Computed values

[rev-vdW-DF2] Al(CH3)2Cl(a) → Al(CH3)Cl(a) + CH3(a) on the nickel (111) surface (remark: it probably has a faster way to split): breaking Al-C bond distance at the TS = 2.87 angstrom, ν_imag of the transition state (magnitude, slab frozen) = 38 cm-1, net charge on the adsorbate at the saddle point (Bader partitioning) = 0.36 e, ΔZPE‡ (forward) = -0.01 eV
[transition-state theory on rev-vdW-DF2//r²SCAN+rVV10] Si0.5Ge0.5(100)-2×1 surface with one hydrogen atom bonded to each end of every dimer, reaction Ge-H* + Ru(tmm)(CO)3 → Ge-Ru(CO)3(tmm·H)* (Ru(tmm)(CO)3 = tricarbonyl(trimethylenemethane)ruthenium), 1.22 nm² periodic slab, gas held at 10 Pa (remark: this method missed its lab check on sticking probabilities; from a constrained structure, not a true saddle; one random arrangement of the alloy; with estimated vibrations): lg(r_net / s⁻¹) per site, competing pathways excluded, T = 150 °C = -13.2, lg(r_net / s⁻¹) per site, competing pathways excluded, T = 250 °C = -10.8, lg(r_net / s⁻¹) per site, competing pathways excluded, T = 350 °C = -9.2, lg(r_net / s⁻¹) per site, competing pathways excluded, T = 450 °C = -8.3
[HSE06 on r²SCAN geometries] a-InGaZnO (In:Ga:Zn = 4:2:3), In atom (bonded to 6 O at 2.11 to 2.32 Å), undefected host, quenched structure no. 5 (remark: such values missed their lab check, which had only other elements; a learned potential made the glass): ¹¹⁵In NQCC (C_Q) = -139 MHz
[DFT (PBEsol)] hydroxylated m-HfO2(-111) with 2.3 terminal and 2.3 bridging OH groups per nm², band of the O-H stretch of hydrogen-bonded OH bonded to two Hf (one mode per cell) at the reacting site after the step OH* + EtSH → SEt* + H2O, 1.3 nm² per periodic cell (remark: not checked against measurements; the product may have lower forms; rough, from few k-points): in-plane IR intensity per cell (x + y) = 2300 km/mol
[optB88-vdW//rev-vdW-DF2] the reaction BHF* → BF* + H* on W(110) (remark: the same calculation in rev-vdW-DF2 missed its lab check): forward activation barrier from the adsorbed reactant = 0.13 eV
[a collision-limit estimate on r²SCAN-D4//PBE0-D3(BJ)] gas-phase reaction [GaH2(OH)]2 → 2 GaH2(OH) (remark: not checked against measurements): log10 of the upper limit to the high-pressure-limit rate constant (s⁻¹) at 200 °C = -1.1, log10 of the upper limit to the high-pressure-limit rate constant (s⁻¹) at 300 °C = 2.3, log10 of the upper limit to the high-pressure-limit rate constant (s⁻¹) at 400 °C = 4.8
[r²SCAN+rVV10] Ru (0001), bare, reaction Mo(cht)(CO)3 → Mo(cht)(CO)2* + CO* (Mo(cht)(CO)3 = tricarbonyl(cycloheptatriene)molybdenum), in-plane cell area 1.01 nm²: net Bader charge of the reacting Ru atom at the TS = -0.13 e, net Bader charge of the reacting Mo atom at the TS = 1.30 e, net Bader charge of the reacting C atom at the TS = 0.72 e
[r2SCAN meta-GGA] H at an interstitial site in amorphous In-Zn oxide (In:Zn = 2:1 at. ratio), +1 charge state, OH with O bonded to Zn (2.02 Å) and In×2 (2.25/2.55 Å), d(H···O) = 2.0 Å to the next O (remark: a learned potential made the glass; this method's wavenumbers just missed their lab check): harmonic vibrational frequency of the O-H stretch = 3505 cm-1, r(O–H) = 0.978 angstrom, Bader charge of the hydrogen atom = 0.59 e